HSE run on InGa₂B₂As₅ (space group Cm, no. 8), neutral As vacancy defect (VAs) (site 1 of 5), calculated in a cell of 30 atoms finished: calculated largest gap near E_F = 0.272 eV, calculated gap between the highest occupied and lowest unoccupied levels = 0.272 eV, net spin magnetisation per cell = 1 μB, maximum local spin moment = 0.294 μB
r2SCAN+rVV10 run on Mg₃TiNi₄ (space group P4/mmm, no. 123), Ni-site Cu (CuNi) (9-fold site), substitution level 1/16 finished: average DOS within approximately ±0.4 eV of the Fermi level = 0.581 states/eV per atom